DFT results

## hexagonal V$_{4}$SiSnC$_{2}$ (P$\bar{6}$m2)
DFT-PBEsol results
E$_{f}$: -0.52 eV per atom